Computed values

- gas-phase reaction AlMeF2 → AlMeF + F: ωB97M-V//PBE0-D3(BJ) (remark: not checked against measurements) bond dissociation enthalpy (BDE) at 298 K 662.8 kJ mol⁻¹, ΔG (298 K, 1 bar) 619 kJ mol⁻¹, ΔG (500 K, 1 bar) 589 kJ mol⁻¹, ΔG (700 K, 1 bar) 559 kJ mol⁻¹
- amorphous Al2O3 film surface with an areal OH density of 7.2/nm², reaction OH* + pyrrole → NC4H4* + H2O, 1.11 nm² supercell: r²SCAN+rVV10 (remark: one patch of a glass that a learned potential made; other bonds change too; the slab has a lower form) final-state (FS) bond length of the new Al–N bond 1.96 Å